CaNi3Ge2 [P63/mmc] | DFT-r2SCAN | avg. Bader vol. (Ca): 13.9 Å3 | avg. Bader vol. (Ni): 13.5 Å3 | avg. Bader vol. (Ge): 19.3 Å3
antiperovskite Fe₃NSn | DFT-r2SCAN | avg. Bader vol. (Fe): 10.8 Å3 | avg. Bader vol. (Sn): 18.6 Å3 | avg. Bader vol. (N): 8.8 Å3
CaNiP₂Rh [I4/mmm] | DFT-r2SCAN | avg. Bader vol. (Ca): 12.1 Å3 | avg. Bader vol. (Ni): 12.2 Å3 | avg. Bader vol. (Rh): 17.0 Å3 | avg. Bader vol. (P): 16.9 Å3
Ba₁₄PtSr [Amm2] | DFT-r2SCAN | avg. Bader vol. (Ba): 61.5 Å3 | avg. Bader vol. (Sr): 64.7 Å3 | avg. Bader vol. (Pt): 48.5 Å3